Simulation summary

## Mo2Ga2C in P63/mmc, Ti substituting for Mo, 1 in 16
PBEsol results
density of states within about 0.4 eV of the Fermi level: 0.438 states/eV per atom

## α-quartz germanium oxide
r2SCAN+D3(BJ) results
energy of formation: -1.78 eV/atom
measured: formation enthalpy = -551 kJ/mol (hexagonal, 298 K)

## Ti3MoIr in Cmcm
PET-OMat-S (machine-learned potential) results
bulk modulus: 170 GPa

## beta-YDS in C2/m, Rh incorporated on the Si sublattice, 1/6 substitution
r²SCAN results
net spin moment of the cell: 1 μB
largest spin moment on one atom: 0.498 μB

## MgPd2Cu, thin film exposing the (110) face, ~11 Å thick, outermost Cu replaced by Mn
vdW-DF results
remark: doubtful
spin polarisation near the Fermi level: -17.55 %

## Ca3Mg2Al in P4/mmm
LDA results
density of states within about 0.2 eV of the Fermi level: 0.724 states/eV per atom

## ZnTeMoO6 in P21212
rVV10 results
calculated widest gap near the Fermi level: 2.887 eV
calculated gap between filled and empty levels: 2.887 eV

## tetraberyllium boride in P4/nmm, Zn incorporated on the Be sublattice (11-fold site), doped with 2.5% zinc
PBEsol results
density of states within about 0.4 eV of the Fermi level: 0.088 states/eV per atom